{"compound": "AbA–BcB–AbA–CaC–BcB–CaC-stacked 6-layer WS₂ slab", "system": "stacking listed bottom to top, anions in uppercase", "method": "rev-vdW-DF2", "remark": "not checked against measurements", "distance between neighboring atomic planes at the interface of layers 1 and 2 from the bottom [angstrom]": 3.051, "distance between neighboring atomic planes at the interface of layers 2 and 3 from the bottom [angstrom]": 3.051, "distance between neighboring atomic planes at the interface of layers 3 and 4 from the bottom [angstrom]": 3.051, "distance between neighboring atomic planes at the interface of layers 4 and 5 from the bottom [angstrom]": 3.051, "distance between neighboring atomic planes at the interface of layers 5 and 6 from the bottom [angstrom]": 3.052}
{"compound": "4L GaS (AbbA/BccB/CbbC/BccB)", "system": "stacking listed bottom to top, anions in uppercase", "method": "r²SCAN+rVV10", "distance between neighboring atomic planes at the interface of layers 1 and 2 from the bottom [angstrom]": 3.183, "distance between neighboring atomic planes at the interface of layers 2 and 3 from the bottom [angstrom]": 3.201, "distance between neighboring atomic planes at the interface of layers 3 and 4 from the bottom [angstrom]": 3.207}
{"compound": "a 5-layer stack of InSe in AbbA BccB AbbA CaaC AbbA stacking", "system": "sites lettered from the bottom, anions in capitals", "method": "DFT (LDA)", "remark": "not checked against measurements", "distance between neighboring atomic planes at the interface of layers 1 and 2 from the bottom [angstrom]": 2.869, "distance between neighboring atomic planes at the interface of layers 2 and 3 from the bottom [angstrom]": 2.870, "distance between neighboring atomic planes at the interface of layers 3 and 4 from the bottom [angstrom]": 2.872, "distance between neighboring atomic planes at the interface of layers 4 and 5 from the bottom [angstrom]": 2.871}
{"compound": "4-layer GaSe with AbbA CaaC AbbA BaaB stacking", "system": "stacking listed bottom to top, anions in uppercase", "method": "r²SCAN+rVV10", "distance between neighboring atomic planes at the interface of layers 1 and 2 from the bottom [angstrom]": 3.309, "distance between neighboring atomic planes at the interface of layers 2 and 3 from the bottom [angstrom]": 3.302, "distance between neighboring atomic planes at the interface of layers 3 and 4 from the bottom [angstrom]": 3.330}